Calculated properties

[r²SCAN] Ti₄Nb₃Al₉(110) surface (P4/mmm, #123): surface energy γ = 1.82 J/m²